Calculated properties

r2SCAN+rVV10 predicts that Ba4InO2 (Ima2) has a bulk modulus B of 27 GPa.
r2SCAN gives Y6RhAg5 (Cmmm) a number of electrons in occupied 4d states per Y atom of 2.1, a centre of gravity of the occupied Y 4d states with respect to the Fermi energy of -1.95 eV, a number of electrons in occupied 4d states per Rh atom of 8.4, a centre of gravity of the occupied Rh 4d states with respect to the Fermi energy of -2.33 eV, a number of electrons in occupied 4d states per Ag atom of 9.7 and a centre of gravity of the occupied Ag 4d states with respect to the Fermi energy of -5.25 eV.